DFT results

Crystal & Space group & Case & Functional & Result \\
\hline
tetragonal SnY₅Si₂ & #140 & - & DFT (r2SCAN) & lattice constant a 7.857 Å; lattice constant c 13.52 Å \\
Ga4BAs5 & I-4 & Bi substituting for As (next to 4 Ga), 1 in 15 & DFT (r2SCAN) & lattice constant a 8.726 Å; lattice constant c 5.543 Å; mean distance from the doped site to its 4 nearest neighbours 2.625 Å; change in volume per atom 2.263 % \\
m-VLaO₄ & - & substitutional Lu impurity at the La site (Lu_La), site fraction 1/4 & DFT-PBEsol & lattice constant a 6.634 Å; lattice constant b 7.149 Å; lattice constant c 8.236 Å; mean distance from the doped site to its 9 nearest neighbours 2.471 Å; change in volume per atom -3.429 % \\
rhombohedral Ga₃Co₄Mg & #166 & substitutional Ge impurity at the Ga site (Ge_Ga) (8-fold site), site fraction 1/12 & DFT (r2SCAN) & lattice constant a 4.055 Å; lattice constant c 19.85 Å; mean distance from the doped site to its 8 nearest neighbours 2.419 Å; change in volume per atom 0.038 % \\